DFT results

With r²SCAN, we obtain for Ho3CuGeS7 (No. 173) (at T = 600 K) an a-axis lattice thermal conductivity of a single 100 nm grain of 0.82 W/(m·K), a phonon thermal conductivity in the b direction inside one 100 nm grain of 0.82 W/(m·K) and a lattice thermal conductivity along the c axis within a single 100 nm grain of 0.91 W/(m·K).